Crystal, Symmetry, Functional, Result
YMg₂Cu₂, I4/mmm, DFT-r2SCAN, mean Y Bader volume 17.6 Å3; mean Mg Bader volume 7.9 Å3; mean Cu Bader volume 32.0 Å3
Zr₅RuSb₃, P6₃/mcm, DFT-r2SCAN, mean Zr Bader volume 16.1 Å3; mean Ru Bader volume 22.1 Å3; mean Sb Bader volume 29.8 Å3
AgCl₂, C2/m, r2SCAN+rVV10, mean Ag Bader volume 17.1 Å3; mean Cl Bader volume 27.3 Å3
Sr5Rh2, C2/c, DFT-r2SCAN, mean Sr Bader volume 26.8 Å3; mean Rh Bader volume 52.8 Å3
LaNiAl₄Ge₂, R3̄m, DFT-r2SCAN, mean La Bader volume 22.9 Å3; mean Ni Bader volume 30.3 Å3; mean Al Bader volume 9.1 Å3; mean Ge Bader volume 33.2 Å3
YAl₄, Imma, DFT-r2SCAN, mean Y Bader volume 16.2 Å3; mean Al Bader volume 19.5 Å3
Cs₃Hg₂CdCl₉, P3̄m1, r2SCAN+rVV10, mean Cs Bader volume 37.5 Å3; mean Hg Bader volume 18.9 Å3; mean Cd Bader volume 15.4 Å3; mean Cl Bader volume 30.1 Å3
Ti₅Ni₄In, P4/m, DFT-r2SCAN, mean Ti Bader volume 11.1 Å3; mean Ni Bader volume 17.3 Å3; mean In Bader volume 20.6 Å3
Ac3AuO6, P2/m, DFT-r2SCAN, mean Au Bader volume 19.6 Å3; mean Ac Bader volume 21.4 Å3; mean O Bader volume 14.4 Å3
Ca₃Au₇Si₄, Imm2, DFT-r2SCAN, mean Ca Bader volume 12.9 Å3; mean Au Bader volume 23.2 Å3; mean Si Bader volume 16.3 Å3
Pr₂ZnMnO₆, C2/m, r2SCAN+U, mean Pr Bader volume 16.4 Å3; mean Zn Bader volume 7.9 Å3; mean Mn Bader volume 6.5 Å3; mean O Bader volume 11.6 Å3
L12 Ni₃Pt, Pm3̄m, DFT-r2SCAN, mean Ni Bader volume 10.3 Å3; mean Pt Bader volume 16.7 Å3
MgSO₃, P2₁/c, DFT-r2SCAN, mean Mg Bader volume 5.1 Å3; mean S Bader volume 13.0 Å3; mean O Bader volume 14.8 Å3
Cs₆Pb₂O₅, P1̄, r2SCAN+rVV10, mean Cs Bader volume 35.4 Å3; mean Pb Bader volume 32.2 Å3; mean O Bader volume 17.3 Å3
HfMn₁₀Si₂, Cmcm, DFT-r2SCAN, mean Hf Bader volume 15.2 Å3; mean Mn Bader volume 13.3 Å3; mean Si Bader volume 15.7 Å3
Ca₄Sb₂O, P2₁/m, r2SCAN+rVV10, mean Ca Bader volume 15.7 Å3; mean Sb Bader volume 57.0 Å3; mean O Bader volume 16.4 Å3